Simulation summary

Cu3AsS4 (P-43m), Ir(Cu) defect, 1 out of 12 by optPBE-vdW (remark: doubtful: it includes the strain energy of another functional's geometry) -> substitution energy E_sub 1.11 eV
palladium nickel fluoride Pd2NiF8 (C2/m) by GGA-PBEsol (remark: not the ground state) -> longitudinal wave speed cL in a polycrystal 4.438 km/s, polycrystalline transverse sound velocity 2.268 km/s, θD from elastic constants 329.8 K
strontium copper nickel antimonide Sr2CuNi3Sb4 (C222), Co(Ni) defect (5-fold site), 1 out of 9 by DFT-LDA (remark: doubtful: it includes the strain energy of another functional's geometry) -> substitution energy E_sub 0.37 eV
calcium tantalum arsenide CaTaAs2 (R-3m), La(Ca) defect, 1 out of 7 by r2SCAN meta-GGA -> lattice constant a 3.811 Å, average distance from the dopant site to its 6 nearest neighbors 2.954 Å, ΔV/V (per-atom volumes) 1.083 %